First-principles data

formula & symmetry & system & method & result \\
\hline
L12 Fe$_3$Pt & - & - & EAM (force field) & lowest zone-centre optic mode frequency (negative when imaginary) 144.6 cm^-1 \\
monoclinic Ge5 Si3 & Pm, #6 & -1% biaxial strain in the (010) plane & r2SCAN & calculated band gap E$_g$ 0.44 eV \\
trigonal Al3 In2 N6 Y1 & P3m1, #156 & - & PBEsol & density ρ 6.246 g/cm^3; mean NN distance 2.169 Å; cell length a 3.115 Å; c-axis lattice parameter 15.30 Å; mean In-site bond distance (CN = 6) 2.285 Å \\
Na2Tl3MnF9 & Pmc21 & - & PBE+U & highest spin magnetic moment among all atomic sites 2.980 μB \\